DFT results

InGaZnO₄ with an amorphous structure, In atom (bonded to 5 O; 3.89 Å from the defect) at an O vacancy holding two H (charge +2; as one H on metal and a hydroxyl; the missing O was bonded to 1 Ga and 3 Zn; nearest metals Zn at 1.8 Å, Zn at 1.9 Å, Zn at 2.7 Å, Ga at 3.1 Å and In at 3.4 Å) | LAK on r²SCAN geometries (remark: such values missed their lab check, which had only other elements; a learned potential made the glass) | ¹¹⁵In NMR quadrupolar coupling parameter C_Q 249 MHz
silanol-terminated SiO₂(101) in the α-cristobalite structure, α_OH = 4.9 OH/nm² (single silanols only), reaction O-InMe2* + O3 → O-InMe(OOOMe)* (oxidant's insertion; following O-H* + InMe3 → O-InMe2* + CH4; the grafted In is bonded to one O and one OH of the surface), 1.63 nm² cell | rev-vdW-DF2//r²SCAN+rVV10 (remark: not checked against measurements; one determinant describes ozone poorly) | energy of the transition state above the separated reactants -0.25 eV | reverse barrier 2.14 eV